formula; space group; case; method; remark; result
Hf₂Fe₂Zn; P4/mbm, tetragonal; Cu_Fe, 1-in-12 replacement; MACE-MPA-0 (machine-learned potential); -; ΔE_sub 0.08 eV
V5RhPt4; P4/mmm; -; SOGGA; -; density of electronic states g(E) within roughly 0.2 eV on either side of the Fermi level 0.792 states/eV per atom
AgAlSe₂; P3m1, trigonal; (112̄0) slab, 3.7 Å thin film; GGA-PBEsol; -; VBM depth below vacuum 5.80 eV
RhTeBr; P2₁/m, monoclinic; -; EV93; doubtful; "average electronic part of the relative permittivity 14.66; direction-averaged n(0) 3.829"